First-principles data

A (100) slab of Fe₂TlSe₂ (#139) (t_film = 3.6 Å) was studied in TM, where its D(E) averaged from about 0.2 eV below to about 0.2 eV above E_F equals 0.456 states/eV per atom, its DOS spin polarization near E_F equals -10.34 % and its maximum atom-resolved spin moment equals 2.595 μ_B.
A (110) slab of Ni₅As₂ (#72) (t_film = 10.3 Å) was studied in DFT (LDA), where its D(E) averaged from about 0.2 eV below to about 0.2 eV above E_F equals 0.729 states/eV per atom.
RuNi₄Al₅ (#83) was studied in DFT-r2SCAN, where its D(E) averaged from about 0.2 eV below to about 0.2 eV above E_F equals 0.442 states/eV per atom.
SrPtZn (#194) was studied in DFT-PBEsol, where its D(E) averaged from about 0.2 eV below to about 0.2 eV above E_F equals 0.394 states/eV per atom.
Within BEEF-vdW, a (110) slab of Nb₂Ru₃In (#123) (t_film = 4.5 Å) is found to have a D(E) averaged from about 0.2 eV below to about 0.2 eV above E_F of 0.847 states/eV per atom.
A (100) slab of Mg₈Bi (#139) (t_film = 4.9 Å) was studied in DFT-r2SCAN (remark: doubtful), where its D(E) averaged from about 0.2 eV below to about 0.2 eV above E_F equals 0.639 states/eV per atom.
Within HISS, the (10-10) surface of Sc2ZnAl3 (P63/mmc) (4.6 Å film) (remark: doubtful) is found to have a D(E) averaged from about 0.2 eV below to about 0.2 eV above E_F of 0.727 states/eV per atom.
Within MS-B86bl, CaBe2Ge2-type SrPd₂Sb₂ is found to have a D(E) averaged from about 0.2 eV below to about 0.2 eV above E_F of 0.458 states/eV per atom.
A (100) slab of CoPt₂Ni (#139) (t_film = 9.4 Å) was studied in DFT-PBEsol, where its D(E) averaged from about 0.2 eV below to about 0.2 eV above E_F equals 1.337 states/eV per atom, its DOS spin polarization near E_F equals -60.78 % and its maximum atom-resolved spin moment equals 2.038 μ_B.
Within DFT (LDA), an atomically thin sheet of VSn₂S₆ (#148) (layer count 2) is found to have a D(E) averaged from about 0.2 eV below to about 0.2 eV above E_F of 0.276 states/eV per atom.
MoRu (#5) was studied in vdW-DF-cx, where its D(E) averaged from about 0.2 eV below to about 0.2 eV above E_F equals 0.974 states/eV per atom.
A (11-20) slab of BaAgZn₂ (#166) (t_film = 9.0 Å) was studied in HISS+SOC, where its D(E) averaged from about 0.2 eV below to about 0.2 eV above E_F equals 0.511 states/eV per atom.
Within r²SCAN+rVV10, a (10-10) slab of Ti₃Co₂Ga₃ (#189) (t_film = 5.7 Å) is found to have a D(E) averaged from about 0.2 eV below to about 0.2 eV above E_F of 0.702 states/eV per atom.
A (11-20) slab of Y₂TeS (#160) (t_film = 7.9 Å) was studied in DFT-HSE06, where its D(E) averaged from about 0.2 eV below to about 0.2 eV above E_F equals 0.545 states/eV per atom.
A (100) slab of KAgF₅ (~13 Å thick, indexed on the ordered crystal's axes) was studied in DFT-HSE06, where its D(E) averaged from about 0.2 eV below to about 0.2 eV above E_F equals 0.059 states/eV per atom.
A (010) slab of Ca₆Pt₅Ag (t_film ≈ 7 Å, surface ∥ parent {110}_cubic) was studied in MVS (remark: doubtful), where its D(E) averaged from about 0.2 eV below to about 0.2 eV above E_F equals 0.273 states/eV per atom.
Within DFT-PBEsol, the (101) surface of BaAl2Ge2 (I4/mmm) (12.1 Å film) is found to have a D(E) averaged from about 0.2 eV below to about 0.2 eV above E_F of 0.281 states/eV per atom.
U2Ir2Sn (P4/mbm) was studied in BEEF-vdW, where its D(E) averaged from about 0.2 eV below to about 0.2 eV above E_F equals 2.013 states/eV per atom, its DOS spin polarization near E_F equals 57.19 % and its maximum atom-resolved spin moment equals 1.457 μ_B.
Within DFT-PBEsol, a (100) slab of BaNbRhAs₂ (#119) (t_film = 8.2 Å) is found to have a D(E) averaged from about 0.2 eV below to about 0.2 eV above E_F of 0.741 states/eV per atom.
Within DFT-PBEsol, a (100) slab of Ta₄Mn (#87) (t_film = 10.8 Å) is found to have a D(E) averaged from about 0.2 eV below to about 0.2 eV above E_F of 0.878 states/eV per atom.
A (0001) slab of Cu₂Sn₃ (#194) (t_film = 18.8 Å) was studied in BEEF-vdW, where its D(E) averaged from about 0.2 eV below to about 0.2 eV above E_F equals 0.388 states/eV per atom.
Within optB88-vdW, a (010) slab of Sr₄RhAg (#15) (t_film = 14.4 Å) is found to have a D(E) averaged from about 0.2 eV below to about 0.2 eV above E_F of 0.592 states/eV per atom.
A (001) slab of InSn (#59) (t_film = 13.4 Å) was studied in HISS, where its D(E) averaged from about 0.2 eV below to about 0.2 eV above E_F equals 0.312 states/eV per atom.
CaTl₃ (#221) was studied in DFT (LDA), where its D(E) averaged from about 0.2 eV below to about 0.2 eV above E_F equals 0.578 states/eV per atom and its mean Fermi speed equals 8.605 10⁵ m/s.
Within DFT-PBEsol, a (110) slab of Hf₄IrAu (#123) (t_film = 9.1 Å) is found to have a D(E) averaged from about 0.2 eV below to about 0.2 eV above E_F of 0.813 states/eV per atom.
CaGa2Al2 (P4/nmm) was studied in DFT-HSE06, where its D(E) averaged from about 0.2 eV below to about 0.2 eV above E_F equals 0.165 states/eV per atom.
A (110) slab of NbPt₄Pd₂ (~11 Å thick, indexed on the ordered crystal's axes) was studied in r²SCAN-L, where its D(E) averaged from about 0.2 eV below to about 0.2 eV above E_F equals 0.687 states/eV per atom.
Sc2IrCo (Fm-3m) was studied in DFT-PBEsol, where its D(E) averaged from about 0.2 eV below to about 0.2 eV above E_F equals 0.344 states/eV per atom, its mean Fermi speed equals 4.623 10⁵ m/s, its DOS spin polarization near E_F equals 33.89 % and its maximum atom-resolved spin moment equals 0.411 μ_B.
Within r²SCAN+SOC, the (11-20) surface of Hf4AlC2Se (P-6m2) (5.0 Å film) is found to have a D(E) averaged from about 0.2 eV below to about 0.2 eV above E_F of 0.583 states/eV per atom.
Within DFT-r2SCAN, a (100) slab of Ca₂Pd₃Sb₂ (#12) (t_film = 14.9 Å) is found to have a D(E) averaged from about 0.2 eV below to about 0.2 eV above E_F of 0.449 states/eV per atom.
The (111) surface of RhO2 (Pa-3) (8.3 Å film) was studied in DFT-HSE06, where its D(E) averaged from about 0.2 eV below to about 0.2 eV above E_F equals 0.450 states/eV per atom.
Within mBEEF, a (110) slab of Ca₅Zn₄Ge (thickness t ≈ 10 Å (ordered-cell indices), Sr substitution at the outermost Ca sites) is found to have a D(E) averaged from about 0.2 eV below to about 0.2 eV above E_F of 0.765 states/eV per atom.